At the r2SCAN+rVV10 level, an Al adatom on Re(0001) shows a distance to the nearest Re atom (at the easiest hop's saddle) of 2.50 Å, a height above the clean surface's outermost atom (at the easiest hop's saddle) of 2.03 Å, a Bader charge (at the easiest hop's saddle) of 1.00 e and a magnitude of its Hirshfeld spin moment (at the easiest hop's saddle) of 0.00 μB.